Computed values

According to r²SCAN+rVV10, a C atom (in C2H6N; bonded to 3 H and N; C-N 1.45 Å) of the adsorbed product of the step Ta(NMe2)5 → Ta(NMe2)4* + NMe2* on adsorbate-free Ru (0001) facet (adsorption density 0.99 nm⁻²) (remark: the product may have lower forms) has a smallest bond length d(C–H) of 1.10 angstrom, a C-H bond length (max) of 1.11 angstrom and a Δz above the uppermost heavy atom of the adsorbate-free surface of 2.5 angstrom. According to rev-vdW-DF2, CH on the (111) surface of nickel (remark: this method missed its lab check) has a formation energy referenced to gas-phase CH4 and H2 of 1.00 eV. According to r²SCAN-D4/SMD//B3LYP-D4, the Si-O bond-breaking step in the etching of borosilicate glass by aqueous F⁻ (cluster model SiF3-OB(OH)2) (1 M etchant, 3 more waters treated explicitly, associative channel) (remark: this method missed its lab check; no saddle was found, so a constrained structure stands in for it) has a Gibbs free energy of the first transition state (Si-F bond formation) relative to the separated reactants at 25 °C of 14.6 kJ mol⁻¹. At the HSE06 (partly with r²SCAN force constants) + T-matrix and Boltzmann transport level, Co(Ga) in GaN (gallium nitride) (charge state -1, 3 unpaired electrons, free-carrier scattering neglected, defect concentration 1 × 10²⁰ cm⁻³) (remark: the same calculation in r2SCAN missed its lab check on dopants that give free carriers; the defect's scattering is probably a little low; leaves out scattering by the defect's spin or reorientation) shows a mode-averaged phonon-defect scattering rate at 1 THz with only the interatomic force constants (IFCs) perturbed of 0.019 ns⁻¹, a mode-averaged phonon-defect scattering rate at 1.5 THz with only the interatomic force constants (IFCs) perturbed of 0.097 ns⁻¹, a mode-averaged phonon-defect scattering rate at 2 THz with only the interatomic force constants (IFCs) perturbed of 0.31 ns⁻¹, a mode-averaged phonon-defect scattering rate at 3 THz with only the interatomic force constants (IFCs) perturbed of 1.8 ns⁻¹, a mode-averaged phonon-defect scattering rate at 4 THz with only the interatomic force constants (IFCs) perturbed of 13 ns⁻¹ and a mode-averaged phonon-defect scattering rate at 6 THz with only the interatomic force constants (IFCs) perturbed of 24 ns⁻¹. According to r²SCAN+rVV10, a substrate-free Hf0.5Zr0.5O2 film with a thickness of 6 cation layers, cut parallel to the (001) plane of the polar Pca21 crystal (polar axis c, Hf and Zr in alternate planes, with 2 × (OH⁻ added on the positive face and H⁺ added on the negative face) per 26 Å² cell, faces named by its polarization as cut) (remark: not checked against measurements; the film left that phase as it relaxed, and what it became depends on the search) has a surface excess energy per unit area relative to the parent crystal and gaseous H2O at 0 K, averaged over both sides of 0.456 J/m² and a relative energy ΔE taking the bulk m-phase (P21/c) and isolated H2O at 0 K as zero of 164.8 meV per cation. According to HSE06 on r²SCAN geometries, an O atom (bonded to 1 In and 2 Ga; 2.78 Å from the defect) at an O vacancy holding one H (charge +1; as H on metal; the missing O was bonded to 2 Ga and 1 Zn; nearest metals Ga at 1.8 Å, Zn at 1.8 Å, Ga at 2.9 Å, Zn at 3.8 Å and Ga at 3.9 Å) in InGaZnO4 in the amorphous phase (remark: such values missed their lab check; a learned potential made the glass) has a nuclear quadrupole coupling constant C_Q of ¹⁷O of 6.70 MHz. According to r²SCAN on HSE06 geometries, C(Si) in β-silicon nitride (charge -1, spin 1/2, about C1 symmetry, nucleus: Si with 4 N at 1.72 to 1.79 Å, 3.0 Å from the atom with the most spin) (remark: this charge is never the stable one) has a site spin magnetisation (Voronoi-cell integration) of 0.025 electrons. According to HSE06+rVV10 on r²SCAN+rVV10 geometries, single K atom on freestanding 1H-WS2 monolayer with two adjacent S column vacancies (four S atoms missing) (remark: the same calculation in r2SCAN+rVV10 missed its lab check) has a maximum binding energy over all sites, relative to the free atom (positive = bound) of 3.07 eV, a transition-state energy for penetration relative to the free atom of 2.34 eV, a relative energy of the deepest site (zero: adatom on pristine sheet) of -1.67 eV and an energy relative to an adatom on the pristine sheet at the transition state for passing through of 3.74 eV. At the PBEsol + Boltzmann transport with a constant mean free path level, tetragonal Be2Nb3 in P4/mbm, no. 127 (at the r2SCAN equilibrium geometry) (remark: the same calculation in r2SCAN missed its lab check) shows a Hall carrier density at 295 K from the absolute value of the average Hall coefficient of 3.25 ×10²² cm⁻³ and a Hall mobility at 295 K divided by the mean free path in nm of 2.04 cm²/Vs. At the ωB97M-V//ωB97X-D3(BJ) level, the gas-phase dissociative ionization e⁻ + BBr3(thf) → BBr2(thf)⁺ + Br + 2 e⁻ (thf: tetrahydrofuran) (remark: not checked against measurements) shows a thermodynamic threshold energy at 0 K of 9.04 eV. According to r²SCAN+rVV10, the etch step *MoCl3 + *Cl → MoCl4(g) (the Mo is an adatom, and takes Cl from the terrace) on Mo(110) with 3.6×10¹⁴ Cl/cm² on its terrace (surface area of 1.12 nm² per cell) has a ΔE_ZPE for the activation barrier of -0.02 eV. At the one-shot HSE06 on r²SCAN+rVV10 orbitals and geometries level, a slab model of the monoclinic HfO2 (-111) surface (P21/c, free-standing, 5 cation layers) (2 H2O(ads) per side per cell, cell area 44 Å²) (remark: not checked against measurements; sensitive to the arrangement of H; the k-mesh can miss a band edge) shows an electron affinity E_vac − EC (bulk EC, avg. of both faces) of 1.52 eV. At the r²SCAN+rVV10 level, ZrO2 (polar orthorhombic, No. 29) doped with Lu and Ta on 6.25% and 6.25% of the cation sites respectively (zero external stress, one special quasi-random Zr28Lu2Ta2O64 cell, domain-wall-free switching with interchange of the spacer and polar layers) (remark: not checked against measurements; the band's highest image may be no saddle; another path to the same state is lower) shows an activation barrier for ferroelectric switching of 97.8 meV per formula unit. According to a mean-field microkinetic model on r²SCAN+rVV10//rev-vdW-DF2 (worse than guessing on published processes), the thermal ALD process for MoSi2 with MoO2Cl2 as the first precursor and SiH3CH3 as the second reactant on Si-terminated tetragonal MoSi2(112) (doses: 10 Pa for 2 s then 100 Pa for 10 s, with 5 s purges) (remark: this model missed its lab check; some by-products' volatility is assumed; saturation is unsure, as dense layers rebuild the surface; no growth of MoSi2, with solid SiO2 favoured; that may be false, as this functional puts deposition too far uphill; not yet steady) has a net growth per cycle (GPC) of Mo at 100 °C of 0.010 atoms/nm² and a net growth per cycle (GPC) of Si at 100 °C of 0.00 atoms/nm². According to scalar-relativistic r²SCAN, an isolated system of one neutral helium atom and one neutral lithium atom (He → Li (at rest), vs. E_lab, classical scattering on the repulsive part of V(r), lowest state found) (remark: not checked against measurements) has a nuclear stopping cross section at 158 eV of 33.9 eV Å², a nuclear stopping cross section at 473 eV of 30.2 eV Å² and a nuclear stopping cross section at 1577 eV of 21.2 eV Å². At the PBE0-D3(BJ)/SMD//B3LYP-D4 level, HF-assisted hydrolysis of the Si–O bond in the SiO2 cluster model Si(OSiH3)2(OH)-OSiH3 in aqueous solution (1 M etchant, 3 more waters treated explicitly, associative channel) (remark: this method missed its lab check; the change with temperature is unreliable) shows a log10 of the pseudo-first-order Eyring rate constant per bond in s⁻¹ at 80 °C and 1 mol/L etchant of -1.6.